Simulation summary

* NaBiSn2O6 [#12]: DFT-HSE06 average distance from the Sn site to its 5 nearest neighbors 2.034 Å